DFT results

r2SCAN+rVV10 on r2SCAN geometries run on aluminum nitride in P6₃mc, brittle cleavage along a (101̄0) sheet of S solutes occupying N lattice sites, wurtzite structure, 1.62 S per nm² or 1 per 4 primitive cells of the plane, neutral cell, cut between atomic planes 1.79 Å apart, with Al and N outermost on both sides (remark: not checked against measurements) finished: W_sep(with S) − W_sep(pure) per S atom for rigid cleavage = -3.64 eV, peak cohesive stress in unrelaxed cleavage, approximated by the stress at r2SCAN's peak-stress opening = 41.1 GPa, relative shift of the maximum traction from the pure-crystal value, estimated at the opening of maximum traction in r2SCAN = -9.3 %